Simulation summary

- Pd6In2B (space group P4/mmm, #123): r2SCAN colour parameter L* 82, CIE 1976 a* coordinate 2, b* 7, metric chroma C*ab 7
- Mg3In2Bi (space group P4/mmm, #123): r2SCAN colour parameter L* 90, CIE 1976 a* coordinate -3, b* -3, metric chroma C*ab 4
- Ca2PdAuP2 (space group P-6m2, #187): r2SCAN colour parameter L* 68, CIE 1976 a* coordinate -3, b* -2, metric chroma C*ab 4
- Sr3Fe2TiO9 (space group P-3m1, #164): r²SCAN+U colour parameter L* 47, CIE 1976 a* coordinate 3, b* -14, metric chroma C*ab 15